[MACE-MPA-0 (a learned potential that was trained on PBE), at its own relaxed structure and not DFT's] cubic Laves phase ScAl2: volume per atom = 18.3 Å3/atom
[revPBE] K2Hg(CN)4 [Fd-3m]: calculated smallest valence-to-conduction band separation at the same k-point = 6.03 eV